Computed values

Crystal; Case; Theory; Remark; ¹¹⁵In quadrupolar coupling constant C_Q [MHz]
amorphous InGaZnO4 of low density (5.53 g/cm³); "In atom (bonded to 6 O; 2.64 Å from the defect) at an O vacancy holding two H (charge +2; as one H on metal and a hydroxyl; the missing O was bonded to 2 In, 1 Ga and 1 Zn; nearest metals Ga at 1.7 Å, Zn at 2.0 Å, In at 2.6 Å, In at 2.9 Å and Ga at 3.1 Å)"; LAK on r2SCAN geometries; "such values missed their lab check, which had only other elements; a learned potential made the glass"; -451